Calculated properties

When the reaction Sn-O-H* + InMe3 → Sn-O-InMe2* + CH4 (next cycle's ligand exchange; following O-H* + SnCl4 → O-SnCl3* + HCl and then O-SnCl3* + H2O → O-SnCl2(OH)* + HCl and then O-SnCl2(OH)* + H2O → O-SnCl(OH)2* + HCl and then O-SnCl(OH)2* + H2O → O-Sn(OH)3* + HCl; the grafted Sn is bonded to one O and one OH of the surface) on SiO₂(101) (α-cristobalite, 4.9 single silanols/nm²) (in-plane supercell area of 1.63 nm²) is calculated with transition-state theory on r2SCAN+rVV10 (remark: this method missed its lab check on barriers; other bonds change too; the starting surface has a lower form), the log10 of the rate constant (s⁻¹) for reaction from the adsorbed state at 400 °C is 7.6. We ran transition-state theory on HSE06-D3(BJ)//r2SCAN+rVV10 on the reaction Si-H* + SiH2Me2 → Si-SiHMe2* + H2 (ligand exchange on a hydrogen-ended surface) on 2×1-reconstructed Si(100) surface with each dimer atom capped by a single hydrogen atom (in-plane supercell area of 1.18 nm²) (remark: not checked against measurements) and found that its log10 of the rate constant (s⁻¹) for reaction from the adsorbed state at 300 °C is -6.3 and its log10 of the rate constant (s⁻¹) for reaction from the adsorbed state at 400 °C is -3.4. When the reaction SiH2CH3* + H* → SiH2* + CH4(g) (elimination from an adsorbed fragment; the group's CH3 leaves with the other site's H) at neighbouring atoms of two dimers in one row (Ge-SiH2CH3 and Ge-H) on otherwise H-covered Ge(001)-2×1 (2.56 nm² cell) is calculated with transition-state theory on HSE06-D3(BJ)//r2SCAN+rVV10 with a ωB97M-V cluster correction (remark: not checked against measurements; a lower path may exist; a spin crossing wasn't calculated; a state with two lone dangling bonds may have a lower, spin-polarized form), the log10 of the rate coefficient for crossing the barrier, in s⁻¹, at 300 °C is -10.9, the log10 of the rate coefficient for crossing the barrier, in s⁻¹, at 400 °C is -7.4 and the log10 of the rate coefficient for crossing the barrier, in s⁻¹, at 500 °C is -4.9.